Calculations on Al on Ge's site next to N on O's site in alpha-quartz GeO2 in P3121 (charge +1, spin 1/2, about C1 symmetry, nucleus: Ge with 3 O at 1.72 to 1.77 Å and 1 N at 1.92 Å, 1.92 Å from the atom with the most spin) with DD-PBE0 on HSE06 geometries yield a ⁷³Ge quadrupolar coupling constant of 30.2 MHz and a Voronoi spin population of the atom of 0.004 electrons.